Simulation summary

crystal; space group; theory; ⟨ωp⟩ [eV]
Ca5Sn3H; I4/mcm; r²SCAN, from the Fermi surface; 1.59
TiAl3C3; P63/mmc; r²SCAN, from the Fermi surface; 3.76